DFT results

Sc$_2$Zr$_6$AsP$_3$ (Amm2) by TM => average DOS within approximately ±0.4 eV of the Fermi level 0.625 states/eV per atom
C$_9$H$_5$N (P$\bar{1}$), +1.5% biaxial strain in the (001) plane, other dimensions held by rVV10 => CBM effective mass 2.12 m₀